Calculated properties

Formula & Symmetry & System & Method & Remark & Result \\
\hline
Ir1 Rh3(110) surface & Pmmm & 8.8 Å thin film & HSEsol+SOC & doubtful & density of states within about 0.2 eV of the Fermi energy 0.919 states/eV per atom \\
InGa2Al2N5 & I4mm & - & HSE & - & theoretical min. direct gap 3.172 eV \\
Co11 Ir1 & P6̄m2 & - & MACE-MPA-0 (machine-learned potential) & - & Voigt–Reuss–Hill shear modulus 97.54 GPa; E_Hill 253.2 GPa; elastic stiffness c11 359.2 GPa; elastic stiffness c12 155.0 GPa; elastic stiffness c13 114.9 GPa; elastic stiffness c33 391.1 GPa \\
TiNbRu2 & P4/mmm & neutral Nb vacancy, 32-atom cell, from the pure elements & GGA-PBEsol & - & defect formation energy 1.52 eV \\
Bi2 Hf1 P2 Ti3(112̄0) surface & P3m1 & 5.5 Å thin film & r²SCAN & - & average nearest-neighbor distance 2.481 Å; extent of the slab's atomic coordinates along the surface normal 4.606 Å; min. internuclear distance 2.323 Å \\
Ga1 Hf6 Sb2(101̄0) surface & P6̄2m & 13.0 Å thin film & r²SCAN & - & density of states within about 0.2 eV of the Fermi energy 0.829 states/eV per atom \\
Ag1 Au1 Ca2 Pb4 & P4̄m2 & - & r²SCAN & - & mean atomic volume 26.5 Å³/atom \\
Ag1 Co2 Cu2 & R3̄m & - & r2SCAN+rVV10 & - & density of states within about 0.4 eV of the Fermi energy 0.548 states/eV per atom; spin polarization near EF -51.69 %; largest local spin magnetic moment μ_spin 1.944 μ_B \\